DFT results

A surface Cu atom (bonded to 9 Cu, and to S of the adsorbate; 0.1 Å above the adsorbate-free surface's top heavy atom) beside intact adsorbed BuSH on adsorbate-free Cu(111) (θ = 1.14 nm⁻²) was studied in r2SCAN+rVV10, where its shortest Cu–Cu bond length equals 2.54 Å, its Cu-Cu bond length (max) equals 2.58 Å and its surface–adsorbate Cu–S bond length equals 2.33 Å.